Q: What does TASK give for an O vacancy with added H near the interface of amorphous Al2O3 on amorphous In3GaZn2O8 (2.6 Å into the amorphous In3GaZn2O8 from interface 1) (remark: one site in one model; the glass itself may hold the carrier; the passivant doesn't stay bonded at the defect; includes a wider rearrangement of the stack; its depth differs with its charge; the same calculation in HSE06 missed its lab check)?
A: The E(+3/+1) − EV, with EV of amorphous In3GaZn2O8 is 1.42 eV.

Q: What does r2SCAN meta-GGA give for oxygen vacancy with incorporated hydrogen near the interface between amorphous HfO2 and the amorphous In3GaZn2O8 beneath it (0.5 Å into the amorphous In3GaZn2O8 from interface 2) (remark: one site in one model; one charge is only metastable; the glass itself may hold the carrier; the passivant doesn't stay bonded at the defect; includes a wider rearrangement of the stack; the same calculation in HSE06 missed its lab check)?
A: The E(+3/+1) − EV, with EV of amorphous In3GaZn2O8 is 1.85 eV.